monoclinic Cu2CdSiO4 (C2/m); PBE0; calculated energy band gap: 2.81 eV
tetragonal magnesium selenide (P4_2/mnm), under biaxial strain of +0.8% in the (100) plane; PBEsol+D4; calculated energy band gap: 2.48 eV [experimental value: unstrained MgSe (zinc blende, F-43m): band gap = 4.05 eV (300 K)]
tetragonal VWO5 (P4/n); HISS; calculated energy band gap: 4.34 eV
In2GaAs3 (I-4m2); HSE06; calculated energy band gap: 0.50 eV
monoclinic SrPb3O4 (Pm); HSE06; calculated energy band gap: 2.70 eV
delta-caesium lead iodide; r²SCANh+SOC; calculated energy band gap: 2.60 eV
monoclinic barium metavanadate (C2/m); DD-PBE0+SOC; calculated energy band gap: 5.65 eV
tetragonal Ca2HgNAs (P4/mmm), in the Ca2HgNSb lattice; HSE06; calculated energy band gap: 0.00 eV
orthorhombic Cd5STe4 (Imm2); MS2; calculated energy band gap: 0.77 eV
tetragonal CuIn2AsTe2 (I-4m2); HSE06; calculated energy band gap: 0.61 eV
tetragonal TiSi3C4 (P-4m2), at p = 8 GPa; HSE06; calculated energy band gap: 1.88 eV
trigonal Sn2GeSe3 (P3m1), under biaxial strain of +0.8% in the (11-20) plane; LDA+SOC; calculated energy band gap: 0.00 eV
hexagonal V2Cu3Ir3 (P-6m2); HSE06; calculated energy band gap: 0.00 eV
Hg3Cd5S5Se3 (P3m1), on the lattice of Hg3Zn5S5Se3; sX-LDA; calculated energy band gap: 0.78 eV
monoclinic ZrPt2S2Se4 (C2/m); HSE06; calculated energy band gap: 1.19 eV
Pt3Cd (Cmmm); r²SCAN-L; calculated energy band gap: 0.00 eV
monoclinic KBr2 (C2/m), (100) plane strained biaxially by +4.5%, remaining dimensions unchanged; HSE06; calculated energy band gap: 3.31 eV
NiAs-type SnCu (P6_3/mmc), under biaxial strain of +1.2% in the (10-10) plane; HSE06; calculated energy band gap: 0.00 eV
Cu2ZnSnS4 (I-42m); HSE06; calculated energy band gap: 1.26 eV
MgAl2O4 spinel (Fd-3m), -2.4% biaxial strain in the (111) plane, other dimensions held; HSE06; calculated energy band gap: 7.64 eV
trigonal Ga3Al3P2Sb4 (P3m1); revPBE0; calculated energy band gap: 0.76 eV
CaMgSbH (P4/nmm); HSE06; calculated energy band gap: 0.78 eV
BaSrCdSb2 (Cm); B3LYP+SOC; calculated energy band gap: 1.22 eV
YAgSe2 (P212121); HSE06; calculated energy band gap: 2.10 eV